Calculated properties

r²SCAN gives Ni₃P [Pnma] a mean Bader basin volume V_Bader of Ni of 10.5 Å3 and a mean Bader basin volume V_Bader of P of 12.0 Å3.
r²SCAN+U+rVV10 predicts that FeH₂Br₅ [P2₁/m] has an electron density-of-states effective mass of 10 m0, an effective density of states for electrons at T = 300 K of 8e+20 per cm³, an energy difference from the first conduction band to the next with the same spin of 0.00 eV, an effective mass of holes of 2.8 m0, a valence-band density-of-states effective mass of 4.2 m0 and an effective DOS Nv (T = 300 K) of 2.2e+20 per cm³.
r²SCAN+rVV10 predicts that Ba2BiSb [Amm2] has a barium 5p occupation number per atom of 6.0, a Ba 5p-band center vs. EF (occupied states) of -14.01 eV, a bismuth 6s occupation number per atom of 1.8, a Bi 6s-band center vs. EF (occupied states) of -10.30 eV, a bismuth 6p occupation number per atom of 4.4 and a Bi 6p-band center vs. EF (occupied states) of -1.76 eV.
r²SCAN predicts that BaZn₃(CO₃)₄ [R32] has a B/G ratio of 3.96, a longitudinal elastic wave velocity (vl) of 5.81 km s⁻¹, a transverse elastic wave velocity vt of 2.53 km s⁻¹, an average acoustic velocity of 2.85 km s⁻¹, a Debye temperature (ΘD) of 382 K and a minimum phonon thermal conductivity of 1.2 W/m-K.
r²SCAN predicts that Nd₂OSeF₂ [P6₃/m] has a mean Bader basin volume V_Bader of Nd of 16.9 Å3, a mean Bader basin volume V_Bader of O of 12.9 Å3, a mean Bader basin volume V_Bader of Se of 31.8 Å3 and a mean Bader basin volume V_Bader of F of 13.3 Å3.
r²SCAN predicts that HfTiFeIr [F4̄3m] has a real part of the dielectric constant at a wavelength of 633 nm of 1.6 and an imaginary permittivity ε″ at 633 nm of 26.
r²SCAN predicts that Ni₄PtIn [F4̄3m] has an unscreened plasma frequency of 4.75 eV, an rms band velocity at the Fermi level of 3.74 ×10⁵ m/s, a ρ·λ of 9.09 ×10⁻¹⁶ Ω m² and a charge-current spin polarization Pj of 19 %.
HSE gives NiFe(PO₄)₂ [P2₁/m] a computed minimum vertical gap between the valence and conduction bands of 1.47 eV.
r²SCAN gives La₂YAu₂ [P4/mbm] a minimum lanthanum–gold bond distance d_min of 3.12 Å and a minimum yttrium–gold bond distance d_min of 3.28 Å.
r²SCAN predicts that LiNb₂O₅ [Cmcm] has a hyperbolic window width of 0.77 eV and a mean imaginary part of the interband dielectric function from 800 to 2500 nm of 9.3.
r²SCAN gives ZrPt [Cmcm] an unscreened plasma frequency of 3.93 eV, an rms band velocity at the Fermi level of 5.43 ×10⁵ m/s, a ρ·λ of 18.0 ×10⁻¹⁶ Ω m², a ħω_p,min of 3.38 eV, a max. plasma freq. of 4.70 eV and a resistivity scaling figure of merit ρλ for the best axis of 12.9 ×10⁻¹⁶ Ω m².
r²SCAN gives MoMn₄Al [F4̄3m] a net magnetic moment μ of 0.0 μ_B/atom.
r²SCAN gives PbHf₃O₈ [P2] a distance to the convex hull of 35 meV per atom, an E_coh of 6.78 eV per atom, a theoretical density of 9.57 g/cm3 and a DFT+SOC formation energy of -3.032 eV per atom.
r²SCAN+rVV10 gives Ca₆Bi₂NS [Fm3̄m] a computed band gap Eg of 0.0 eV.
r²SCAN gives Ta₅Ru₆Pt [Immm] a volume of 16 A^3/atom.
r²SCAN+rVV10 predicts that BaPd2GeSe4 [I-42m] has a bulk modulus B of 61 GPa.